DFT results

compound	symmetry	functional	splitting of the top two valence bands [eV]
CsKBe2Cl6	C2/c	r2SCAN+rVV10	0.07
monazite-type terbium phosphate	-	DFT-r2SCAN	0.03